{"formula": "CuLaSTe", "sg": "P2_1/c, monoclinic", "case": "(010) slab, outermost layer La, subsurface Te, from the bulk band edges", "xc": "HSE06", "EA [eV]": 2.4}
{"formula": "C16H36Ag2N4O5", "sg": "C2, monoclinic", "case": "(10-1) slab, outermost layer H (out of 3 H), subsurface H (out of CH3O), C, CH2O (out of CH3O), 2 H, 2 H (out of 3 H) and O, from the bulk band edges", "xc": "HSE06", "EA [eV]": 0.4}
{"formula": "SrNbVO6", "sg": "P3", "case": "(10-10) surface, ending in half a plane of SrO2 over Nb, from the bulk band edges", "xc": "HSE06", "EA [eV]": 3.6}
{"formula": "silver dicyanamide", "sg": "Pnma, orthorhombic", "case": "(001) slab, outermost layer N, subsurface CN and AgC, from the bulk band edges", "xc": "r2SCAN+rVV10", "EA [eV]": 2.8}
{"formula": "beta-Al2Ca3N4", "case": "(100) slab, outermost layer half a plane of Ca, subsurface CaN, from the bulk band edges", "xc": "HSE06", "EA [eV]": -1.3}
{"formula": "angelellite (As2Fe4O11)", "case": "(001) slab, outermost layer O, subsurface Fe, from the bulk band edges", "xc": "HSE06", "EA [eV]": 4.3}
{"formula": "AgBi3O10P2", "sg": "P1, triclinic", "case": "(001) slab, outermost layer O, subsurface BiO, from the bulk band edges", "xc": "HSE06", "EA [eV]": 3.4}
{"formula": "thortveitite-type Mg2As2O7", "sg": "C2/m", "case": "(010) surface, ending in Mg over 2 O, from the bulk band edges", "xc": "HSE06", "EA [eV]": 3.0}
{"formula": "rubidium indium pyrophosphate", "sg": "P2_1/c, monoclinic", "case": "(110) slab, outermost layer O, subsurface half a plane of Rb2O2 and Rb, from the bulk band edges", "xc": "HSE06", "EA [eV]": 1.9}
{"formula": "C10H8CdClN3O2", "sg": "P-1", "case": "(100) surface, ending in half a plane of H over H, from the bulk band edges", "xc": "HSE06", "EA [eV]": 2.2}
{"formula": "orthorhombic perovskite O3RhTb", "case": "(010) slab, outermost layer half a plane of Rh, subsurface O, from the bulk band edges", "xc": "r2SCAN", "remark": "4f levels left out", "EA [eV]": 4.8}
{"formula": "BiO6RuSb", "sg": "P-31c, trigonal", "case": "(10-10) slab, outermost layer half a plane of Bi2O4, subsurface RuSb, from the bulk band edges", "xc": "r2SCAN", "EA [eV]": 4.7}
{"formula": "ordered Ta0.5Nb0.5O2", "sg": "C2/m, monoclinic", "case": "(110) slab, outermost layer O, subsurface O and Ta, from the bulk band edges", "xc": "HSE06", "EA [eV]": 3.1}
{"formula": "Sr2Ag(AsO4)2", "sg": "C2/m", "case": "(310) surface, ending in 2 O over O, from the bulk band edges", "xc": "HSE06", "EA [eV]": 5.1}
{"formula": "half-Heusler yttrium platinum antimonide", "case": "(100) slab, outermost layer half a plane of Pt, subsurface YSb, from the bulk band edges", "xc": "HSE06", "EA [eV]": 3.1}
{"formula": "HfNbO4", "sg": "I41md", "case": "(100) surface, ending in O over HfNbO2, from the bulk band edges", "xc": "HSE06", "EA [eV]": 3.5}